[mTASK] Ba3STe2 (P-3m1, #164): average electron effective mass = 0.42 m_e
[GLLB-SC] Cd3Zn3SeTe5 (P3m1, #156): average electron effective mass = 0.10 m_e
[LDA] ordered Ga0.5Al0.5N (R3m, #160): average electron effective mass = 0.25 m_e
[r2SCAN] CaAl2Se4 (I-42m, #121): average electron effective mass = 0.25 m_e
[r2SCAN] ordered Cd0.5Hg0.25Zn0.25Te (P3m1, #156): average electron effective mass = 0.06 m_e
[WC] Cs3RbTe2 (P-4m2): average electron effective mass = 0.34 m_e
[r2SCAN] BaYNO (P4/mmm, #123): average electron effective mass = 0.30 m_e
[r²SCAN+D3(BJ)] MgThBr6 (C2/m, #12) (remark: doubtful): average electron effective mass = 1.92 m_e
[optB86b-vdW] Cs2Na2PoTe (Imma): average electron effective mass = 0.20 m_e
[PBEsol] FrPdH (Cmcm): average electron effective mass = 0.47 m_e
[BEEF-vdW] SrGeCl6 (Fm-3m, #225): average electron effective mass = 0.52 m_e
[vdW-DF2] SnZn3SSe3 (P3m1, #156): average electron effective mass = 0.75 m_e
[PBEsol] Cd3PCl3 (Pm): average electron effective mass = 0.22 m_e
[PBEsol] NaCaAlH6 (F-43m, #216): average electron effective mass = 0.51 m_e
[PBEsol] CsSnO6I (P312, #149): average electron effective mass = 0.57 m_e
[LDA] Cd3Zn4Te7 (R3m, #160): average electron effective mass = 0.07 m_e